Computed values

| compound | case | theory | remark | result |
|---|---|---|---|---|
| oxygen vacancy near the SiO₂/Ge(001) interface | 4.0 Å into the amorphous SiO2 from interface 2, at a site bonded to 2 Si | HSE06 | one site in one model | net spin magnetic moment in charge state 0 0.00 Bohr magnetons; d_min(Si–Si) across the vacancy, q = 0 2.40 Å |
| Sb_Si at a Si dangling bond with two Si and one O back-bonds near the Si(001)/HfO₂ interface | 0.6 Å into the Si from interface 2, the lower (001) face of Si against HfO2 | HSE06 | one site in one model | net spin magnetic moment in charge state -1 1 Bohr magnetons; minimum bond length at the Sb atom (Sb–Si bond), charge state -1 2.547 Å; Q(Sb) from IAO analysis, charge state -1 0.13 e; largest Hirshfeld atomic magnetic moment, on Sb, in charge state -1 0.61 Bohr magnetons |